First-principles data

GGA-PBEsol predicts that the ordered Mg0.2Cd0.8Se (010) surface (Cm, no. 8) (4.3-Å-thick slab) has an EA of 3.77 eV.

r²SCAN gives a sheet of Bi2Sb2Se3Te3 (P2/m) (2 layers) an EA of 4.81 eV.

WC predicts that the (10-10) surface of K2HfH6 (P-62m) (5.4 Å film) has an EA of 0.76 eV.

HISS predicts that the Sr2Mn2SnO8 (110) surface (C2/m, no. 12) (5.2-Å-thick slab) has an EA of 3.03 eV.

HSEsol predicts that a (110)-oriented film of BaPdS2 (~11 Å thick, outermost Ba replaced by Pb) has an EA of 3.99 eV.

HISS predicts that the In5NP4 (11-20) surface (R3m, no. 160) (6.1-Å-thick slab) has an EA of 4.15 eV.

GGA-PBEsol gives a sheet of HfSnPtSe6 an EA of 4.85 eV.

DFT-LDA gives a free-standing 2D crystal of BSe (Fmm2, no. 42) (1L) an EA of 3.30 eV.

optB88-vdW gives the BaCrO4 (001) surface (Cmcm, no. 63) (7.9-Å-thick slab) an EA of 3.93 eV.

BEEF-vdW gives the ordered Mg0.2Cd0.8Se0.4Te0.6 (11-20) surface (R3m, no. 160) (8.9-Å-thick slab) an EA of 4.27 eV.

HSEsol gives a free-standing 2D crystal of ordered W0.5Mo0.5S0.5Te1.5 (P21/m, no. 11) (2-layer-thick film) an EA of 3.50 eV.

r²SCAN+D3(BJ) predicts that a free-standing 2D crystal of ZnS2C2O6F6 (R-3, no. 148) (2-layer-thick film) has an EA of 1.29 eV.

WC gives a sheet of TlOCl an EA of 6.29 eV.

HISS gives the ordered In0.4Al0.6P0.6Sb0.4 (11-20) surface (R3m, no. 160) (8.3-Å-thick slab) an EA of 3.88 eV.

HSE predicts that the (110) surface of BiGaSe3 (P21/m) (13.9 Å film) has an EA of 4.53 eV.

DFT-LDA gives the (010) surface of Mg2Pb2Se3Te (P1) (10.4 Å film) (remark: doubtful: the cell's symmetry or starting geometry may have kept it from a lower structure) an EA of 4.06 eV.